DFT results

Al-doped tetragonal (P42/nmc) ZrO2 with Al on 6.25% of cation sites and compensating vacancies on 1.56% of O sites, polar-phase (001) in-plane lattice, ε_∥ = 0%, this phase in its lowest-energy epitaxial orientation, single quasirandom Zr30Al2O63 supercell by r2SCAN+rVV10 -> volume/cation 33.55 Å^3, average in-plane normal stress, (σ_1 + σ_2)/2, tension positive 0.6 GPa
wurtzite GaN with 8.33% Gd on the cation sublattice, (0001)-oriented film at 0% biaxial strain, single Ga44Gd4N48 special quasirandom structure, lowest unconstrained polarization-switching path found for 48 formula units by r2SCAN+rVV10 (remark: 4f levels left out) -> volume per cation at the transition state 24.10 Å^3, transition-state c/a ratio 1.644, theoretical band-gap energy (at the transition state) 2.09 eV
Pca2₁ Hf0.5Zr0.5O2 with 6.25% Ce on the cation sites, (001) film with ε_xx = ε_yy = -2% in the film plane, one Hf15Zr15Ce2O64 SQS supercell, homogeneous reversal, former spacer layers carrying the polarization afterwards and former polar layers acting as spacers by r2SCAN+rVV10 -> volume per cation at the transition state 33.08 Å^3, theoretical band-gap energy (at the transition state) 2.67 eV
cubic zinc-blende Al0.67Sc0.33N with 2.08% of the cations substituted by Mg and 2.08% by Ti, zero pressure, one Al30Sc16TiMgN48 SQS by r2SCAN+rVV10 -> volume/cation 23.43 Å^3